| Formula | Symmetry | Functional | Remark | ΔE$_{f}$ [eV per atom] |
|---|---|---|---|---|
| Al$_{4}$PAs$_{3}$ | Amm2 | r2SCAN | - | -0.66 |
| Li$_{2}$MgHgN$_{2}$ | R3m | LDA | doubtful: it includes the strain energy of another functional's geometry | -0.35 |
| Zr$_{2}$Ta$_{2}$C$_{3}$Si | Imm2 | rev-vdW-DF2 | doubtful: it includes the strain energy of another functional's geometry | -0.48 |
| Zr2TiPd2In3 | Amm2 | BLYP | doubtful: it includes the strain energy of another functional's geometry | -0.36 |
| Cu$_{2}$SnCl$_{6}$ | R3 | PET-OMAD-S+D3(BJ) (machine-learned potential) | - | -0.79 |
| Mg$_{2}$RuCd | Imm2 | r²SCAN-L | - | 0.01 |
| LaHgHfP$_{3}$ | P2$_{1}$/m | r2SCAN | - | -0.96 |
| PtAu$_{2}$In | I$\bar{4}$m2 | AM05 | - | -0.20 |